Computed values

formula, symmetry, system, functional, ε(2−/3−) − Ev [eV], Ec − ε(2−/3−) [eV]
NaP (sodium monophosphide), P2_12_12_1, "Se_P center, at (0.15, 0.18, 0.12), Wyckoff 4a", r2SCAN with HSE06 band edges, 1.49, 0.06